Calculated properties

orthorhombic rubidium cyanate (#36) by r²SCAN -> formation energy from the elements -1.1 eV/atom
monoclinic Fe$_2$Sc$_2$Ge$_2$C (#12) by r²SCAN -> formation energy from the elements -0.5 eV/atom
tetragonal tantalum disilicide (#139) by PBE -> formation energy from the elements -0.4 eV/atom; vs lab value: TaSi2 (P6222): formation enthalpy = -119.2 kJ/mol, or -0.4118 eV/atom (298 K)
orthorhombic AcGe (#63) by r²SCAN -> formation energy from the elements -0.8 eV/atom